Q: What does r2SCAN give for NaAgSc2Se4 [R-3m]?
A: The enthalpy of formation is -1.54 eV/atom.

Task: estimate the r2SCAN+U result for K11Co13O24 [P1, triclinic].
Answer: enthalpy of formation -1.37 eV/atom

Task: estimate the r2SCAN result for Al(N3)3 [I-4].
Answer: enthalpy of formation 0.32 eV/atom

Q: What does r2SCAN give for Th4ScCoPd14 [C2/m, monoclinic]?
A: The enthalpy of formation is -0.85 eV/atom.

Q: What does r2SCAN give for YIn2N3 [R3m]?
A: The enthalpy of formation is -0.65 eV/atom.

Task: estimate the r2SCAN+rVV10 result for PmP2O6Br [P21/c, monoclinic].
Answer: enthalpy of formation -2.63 eV/atom

Q: What does r2SCAN give for Au2TiSi [Cmcm, orthorhombic]?
A: The enthalpy of formation is -0.37 eV/atom.

Task: estimate the r2SCAN+U+rVV10 result for Ti2As2O7 [C2/c, monoclinic] (nonmagnetic calculation).
Answer: enthalpy of formation -2.33 eV/atom

Task: estimate the r2SCAN result for LuAl3O6 [C2/c, monoclinic].
Answer: enthalpy of formation -3.43 eV/atom

Task: estimate the PBEsol result for YNi2Pd4 [Cmmm, orthorhombic].
Answer: enthalpy of formation -0.45 eV/atom

Q: What does r2SCAN give for KV2NSe2 [P4/mmm, tetragonal]?
A: The enthalpy of formation is -1.21 eV/atom.

Q: What does r2SCAN give for Ta4B3 [Cmcm, orthorhombic]?
A: The enthalpy of formation is -0.77 eV/atom.